DFT results

Within BEEF-vdW on rev-vdW-DF2 geometries, an ordered monolayer of the phosphonic acid C10H6F17O3P (R-PO(OH)2 → RPO3* + H2, R = 1H,1H,2H,2H-perfluorodecyl) on clean cobalt (0001) surface (coverage 3.81 molecules nm⁻², 2 per surface cell) (remark: not checked against measurements; uncertain by about 0.2 μB) is found to have a coating-induced spin moment change of the ferromagnetic slab of 0.3 μB per molecule.